CuAl2-type Ta2Ni [I4/mcm], (101) surface plane, spin-paired calculation / r²SCAN / work function: 4.34 eV
Sc3PbO [Pm-3m], (110) surface plane / r2SCAN+rVV10 / work function: 3.38 eV
Hf2ZrCo9 [R-3m], (01-12) surface plane / r²SCAN / work function: 4.15 eV
Hf3O [R-3c], (10-11) surface plane / GGA-PBEsol / work function: 3.30 eV
ThMg [P4/nmm], (102) surface plane / r²SCAN / work function: 3.61 eV
Ba3CaGa3 [P63/mmc], (11-20) surface / r²SCAN / work function: 2.74 eV
Er5Pt2Tl4 [Pbam], (010) surface plane / r²SCAN / work function: 3.58 eV
tetragonal Fe2B, (103) surface plane / r²SCAN / work function: 4.41 eV [experimental value: Fe2B (I4/mcm): work function 3.3 eV]
Sc3P2S [Immm], (103) surface / r²SCAN / work function: 3.40 eV
MnRu3 [P63/mmc], (0001) surface plane / r²SCAN / work function: 4.80 eV
ScPdZn [Cmcm], (011) surface plane / r²SCAN / work function: 3.62 eV
Hf2O [Pnnm], (201) surface plane / r²SCAN / work function: 3.10 eV
Ho5Tl2Sb2 [Cmce], (100) surface plane / r²SCAN / work function: 4.11 eV
RbTl2Sn2 [I4/mmm], (105) surface / r2SCAN+rVV10 / work function: 3.53 eV
Ti4Co25 [I-43m], (110) surface / r²SCAN / work function: 4.39 eV
CaAc2Ge2 [P4/mbm], (211) surface plane / r2SCAN+rVV10 / work function: 2.96 eV